First-principles data

[DFT-PBE] Ta₂NbCN₂ in Imm2, -2% biaxial strain in the (001) plane: DOS near EF (about ±0.4 eV) = 0.237 states/eV per atom, energy difference ΔE with respect to the unstrained lattice = 18.04 meV atom⁻¹, mean biaxial stress (tension positive) = -12.41 GPa
[SevenNet-0 (machine-learned potential)] Ba2HfZrO6 in P4/mmm, -1% uniaxial strain along [110]: energy difference ΔE with respect to the unstrained lattice = 1.080 meV atom⁻¹, σ_uniaxial (tensile > 0) = -2.292 GPa
[DFT-r2SCAN] beta-Mn₂V₂O₇, +3% uniaxial strain along [100]: magnetization M = 0.91 μB per atom
[DFT-PBE] Pb₂YNbO₆ in Fm3̄m: cell volume per atom = 15.0 Å³ per atom